Simulation summary

1. Si, interstitial C next to substitutional Ge, charge -1, spin 1/2, about Cs symmetry, nucleus: Si with 4 Si at 2.36 to 2.43 Å, 5.72 Å from the atom with the most spin: r²SCAN on HSE06 geometries (remark: the isotropic part lacks core polarization) Fermi-contact hyperfine coupling a for silicon-29 -73.8 MHz, anisotropic ²⁹Si hyperfine constant b (A∥ = a + 2b) -3.85 MHz